Simulation summary

MgHf2C (11-20) (R-3m), 9.8 Å film by PBEsol => surface energy 2.23 J/m²
YbNiGa (001) (Pnma), 7.3 Å film by PBEsol => surface energy 1.48 J/m²
Cs2TeO2F4 (C2/m), (010) surface, 9.4 Å film by PBEsol => surface energy 0.22 J/m²
Ca2AlSi (010) (Amm2), 11.1 Å film by HSE06 (remark: doubtful: it includes the strain energy of another functional's geometry) => surface energy 0.93 J/m²
La5PAs4 (Immm), (010) surface, 12.2 Å film by r2SCAN+D3(BJ)-ATM => surface energy 0.76 J/m²
Zr4Sb2AsP (P-3m1), (11-20) surface, 7.7 Å film by HSE06 (remark: doubtful: it includes the strain energy of another functional's geometry) => surface energy 1.56 J/m²
InAl3P3Sb (R3m), (11-20) surface, 4.1 Å film by optPBE-vdW (remark: doubtful: it includes the strain energy of another functional's geometry) => surface energy 0.63 J/m²
Hf2NiZnN (P4/nmm), (101) surface, 13.0 Å film by PBEsol => surface energy 1.97 J/m²